Compound & Space group & Functional & Energy above hull [meV/atom] & Cohesive energy [eV/atom] & Density [g/cm³] & Formation energy with spin-orbit coupling [eV/atom] \\
\hline
rhombohedral AlNpO$_{3}$ & R-3c & r²SCAN & 0.0 & 6.74 & 9.78 & -3.392 \\